| crystal | symmetry | case | functional | remark | result |
|---|---|---|---|---|---|
| perovskite CaZrS3 | Pnma | (010) surface | band alignment (HSE06, as a correction to r²SCAN+rVV10) | from the mean of two faces 1.5 eV apart; about 0.9 eV less on a face of like energy | HSE06 conduction band minimum of the most stable surface referenced to the rutile TiO₂ CBM 0.95 eV |
| Cd2TeI3 | P21/c | (10-2) surface, against: TiO2 | band alignment (HSE06, as a correction to r²SCAN+rVV10) | - | HSE06 conduction band minimum of the most stable surface referenced to the rutile TiO₂ CBM 0.73 eV; VBO relative to rutile TiO₂ (HSE06, positive for a VBM below that of the rutile) -1.38 eV; lower of the electron and hole barriers from rutile TiO₂ at the HSE06 level -1.38 eV |
| HfMgO₃(0001) slab | R-3 | against: TiO2 | band alignment (HSE06, as a correction to r²SCAN+rVV10) | about 1.5 eV less on a face of like energy | HSE06 conduction band minimum of the most stable surface referenced to the rutile TiO₂ CBM 4.96 eV |